Simulation summary

compound  space group  functional  remark  alloy formation enthalpy from the R-3 parent compounds ScInO3 and ScGaO3 [meV atom⁻¹]
Sc2InGaO6  R-3  AM05  doubtful: it includes the strain energy of another functional's geometry  1.349